DFT results

We ran SevenNet-l3i5 (machine-learned potential) on La2SrS2F4 [I4/mmm] and found that its lowest optical phonon frequency at Γ (imaginary shown as negative) is 67.21 cm⁻¹.
We ran DFT-PBEsol on TaYGe [P4/nmm] and found that its lowest optical phonon frequency at Γ (imaginary shown as negative) is 112.5 cm⁻¹.
When TaLa2N3O [Immm] is calculated with MACE-MPA-0 (machine-learned potential), the lowest optical phonon frequency at Γ (imaginary shown as negative) is -92.73 cm⁻¹.
When ordered NbW0.5Mo1.5 [Cmmm] is calculated with DFT-PBEsol, the lowest optical phonon frequency at Γ (imaginary shown as negative) is 127.1 cm⁻¹.
When La2PdNiCu [P21/m] is calculated with DFT-r2SCAN, the lowest optical phonon frequency at Γ (imaginary shown as negative) is 38.42 cm⁻¹.
We ran SevenNet-0 (machine-learned potential) on ordered Hg0.5Zn0.5S0.75Se0.25 [Cm] and found that its lowest optical phonon frequency at Γ (imaginary shown as negative) is 28.23 cm⁻¹.
We ran PET-OMat-S (machine-learned potential) on Al4ScY3 [P4/mmm] and found that its lowest optical phonon frequency at Γ (imaginary shown as negative) is 86.25 cm⁻¹.
We ran SevenNet-0 (machine-learned potential) on SrHN [Cmcm] and found that its lowest optical phonon frequency at Γ (imaginary shown as negative) is 81.96 cm⁻¹.
When Zn2CdS2Te [P3m1] is calculated with Stillinger-Weber (force field), the lowest optical phonon frequency at Γ (imaginary shown as negative) is 66.64 cm⁻¹.
We ran SevenNet-l3i5 (machine-learned potential) on Cs4CaF5 [I4/m] and found that its lowest optical phonon frequency at Γ (imaginary shown as negative) is 39.05 cm⁻¹.
When Al4Sc5La [P4/mmm] is calculated with DFT-PBEsol, the lowest optical phonon frequency at Γ (imaginary shown as negative) is 70.60 cm⁻¹.
When Bi2InTe4 [R-3m] is calculated with rVV10, the lowest optical phonon frequency at Γ (imaginary shown as negative) is 30.01 cm⁻¹.
When In2MnZr2Se6 [C2/m] is calculated with SevenNet-0 (machine-learned potential), the lowest optical phonon frequency at Γ (imaginary shown as negative) is 11.93 cm⁻¹.
When AlPd5Mg2 [Pbam] is calculated with EAM (force field) (remark: doubtful: it relaxed to a cell whose proportions differ from the given one's by over 8%), the lowest optical phonon frequency at Γ (imaginary shown as negative) is 39.66 cm⁻¹.
We ran DFT-PBEsol on Cu2AgCo3 [P3m1] and found that its lowest optical phonon frequency at Γ (imaginary shown as negative) is 57.55 cm⁻¹.
When AgYS2 [C2/m] is calculated with PET-OMAD-S+D3(BJ) (machine-learned potential), the lowest optical phonon frequency at Γ (imaginary shown as negative) is 61.07 cm⁻¹.
We ran DFT-PBEsol on Ni4Pd4Rh [I4/mmm] and found that its lowest optical phonon frequency at Γ (imaginary shown as negative) is 105.8 cm⁻¹.
When Pt3RhNb4 [P4/mmm] is calculated with PET-OMAD-S (machine-learned potential), the lowest optical phonon frequency at Γ (imaginary shown as negative) is 57.19 cm⁻¹.
When IrLiCs2Br6 [P-3m1] is calculated with DFT-PBEsol, the lowest optical phonon frequency at Γ (imaginary shown as negative) is 39.14 cm⁻¹, the average ε∞ is 3.710 and the orientationally averaged refractive index in the long-wavelength limit is 1.926.
When Li2NbVSe4 [P-6m2] is calculated with DFT-PBEsol, the lowest optical phonon frequency at Γ (imaginary shown as negative) is 48.88 cm⁻¹.
We ran MACE-MPA-0+D3(BJ) (machine-learned potential) on Cs2SrZn2Se4 [C2/m] and found that its lowest optical phonon frequency at Γ (imaginary shown as negative) is 44.53 cm⁻¹.
When InAu8 [C2/m] is calculated with PET-MAD-S 1.6 (machine-learned potential), the lowest optical phonon frequency at Γ (imaginary shown as negative) is 51.31 cm⁻¹.
When Sn2La2Sr [P4/mbm] is calculated with MACE-MPA-0 (machine-learned potential), the lowest optical phonon frequency at Γ (imaginary shown as negative) is 36.43 cm⁻¹.
When GaY3Se2 [Immm] is calculated with DFT-PBEsol, the lowest optical phonon frequency at Γ (imaginary shown as negative) is 87.96 cm⁻¹.